Simulation summary

When the recoil ejection of S from the surface of pristine Cu(110) after an uptake of 2.8 S atoms nm⁻² (kick along the outward normal to the S atom, which has 5 S-Cu bonds to the surface and is outermost, 0.72 nm² cell at 0 K, one trajectory after a recoil of 5.594 eV) is calculated with r2SCAN molecular dynamics, the kinetic energy of the S along the normal (at 9.22 fs) is 4.89 eV, the kinetic energy of the S along the normal (at 19.88 fs) is 3.38 eV, the kinetic energy of the S along the normal (at 33.39 fs) is 1.82 eV, the kinetic energy of the S along the normal (at 48.54 fs) is 1.07 eV, the kinetic energy of the S along the normal (at 72.48 fs) is 0.54 eV and the kinetic energy of the S along the normal (at 106.46 fs) is 0.27 eV.